Computed values

Calculations on substitutional Cl on the O site in SrRu2O6 in P-31m, no. 162 (1 out of 18) with MS1 (remark: doubtful: it includes the strain energy of another functional's geometry) yield a substitution energy E_sub of -0.2 eV.

With HSE, we obtain for substitutional Pd on the Cu site in YCuOSe in P4/nmm, no. 129 (1 out of 8) (remark: doubtful: it includes the strain energy of another functional's geometry) a substitution energy E_sub of 0.8 eV.